According to HISS + transition-state theory with a kT/h prefactor, a regular Si-N bond near the interface of nitrided SiO2 on 4H-SiC(11-20) (0.8 Å into the 4H-SiC from interface 1, total charge 0, reaction: Si-N + H2 → Si-H + H-N) (remark: one path at one site in one model; not checked against measurements) has a log10(k_f/s⁻¹) with zero-point energy correction at 125 °C of -15.0, a log10(k_f/s⁻¹) with zero-point energy correction at 400 °C of -3.3, a log10 of the ZPE-corrected reverse rate constant in s⁻¹ at 125 °C of -0.2 and a log10 of the ZPE-corrected reverse rate constant in s⁻¹ at 400 °C of 5.4.

According to r²SCAN + transition-state theory with a kT/h prefactor, an N DB (backed by 2 Si) near the Si(001)/nitrided SiO2 interface (1.9 Å into the amorphous SiO2 from interface 2, total charge +1, reaction: N-H → bare N + H in a nearby bond) (remark: one path at one site in one model; a carrier stays in the bands, so the reacting atoms have another charge; not checked against measurements) has a log10(k_f/s⁻¹) with zero-point energy correction at 125 °C of -30.9, a log10(k_f/s⁻¹) with zero-point energy correction at 400 °C of -12.8, a log10 of the ZPE-corrected reverse rate constant in s⁻¹ at 125 °C of 5.6 and a log10 of the ZPE-corrected reverse rate constant in s⁻¹ at 400 °C of 8.8.

At the HSE06 + transition-state theory with a kT/h prefactor level, silicon dangling bond with two Si neighbors and one O neighbor, near the interface between Si(001) and HfSiO4 (0.7 Å into the Si from interface 1, the upper (001) face of Si against HfSiO4, total charge 0, reaction: Si• + H2 → Si-H + H) (remark: one path at one site in one model; the released atom ends up bonded, not free; this method missed its lab check) shows a log10(k_f/s⁻¹) with zero-point energy correction at 125 °C of 5.8 and a log10(k_f/s⁻¹) with zero-point energy correction at 400 °C of 8.9.

At the HISS + transition-state theory with a kT/h prefactor level, a Si dangling bond (backed by three Si) near the interface of SiO2 on Si0.75Ge0.25(001) strained to Si (0.8 Å into the Si0.75Ge0.25 from interface 2, total charge -1, reaction: Si-H + H in a bond of the channel → bare Si + H2) (remark: one path at one site in one model; the bonds that change differ from those named; the reactants have a lower arrangement; the same calculation in HSE06 missed its lab check) shows a log10(k_f/s⁻¹) with zero-point energy correction at 125 °C of 0.9 and a log10(k_f/s⁻¹) with zero-point energy correction at 400 °C of 6.0.